| Compound | Case | Method | Remark | Isotropic hyperfine constant A_iso of ¹H [MHz] | ¹H A-tensor principal value (smallest by absolute value) [MHz] | Intermediate-magnitude principal value of the ¹H hyperfine tensor [MHz] | Principal ¹H hyperfine coupling constant of greatest magnitude [MHz] |
|---|---|---|---|---|---|---|---|
| a-InGaZnO4 | H atom (neighbours Ga at 1.57 Å (which has 3 O); nearest O at 2.46 and 2.60 Å) at an O vacancy holding one H (charge 0; as H on metal; the missing O was bonded to 2 In and 1 Ga; nearest metals Ga at 2.1 Å, Ga at 2.3 Å, In at 2.5 Å, In at 2.7 Å and In at 3.4 Å) | HSE06 on r²SCAN geometries | not checked against measurements; a learned potential made the glass; it may ionize in a larger cell; this form is never the stable one in HSE06 | 15.4 | 14.7 | 14.9 | 16.6 |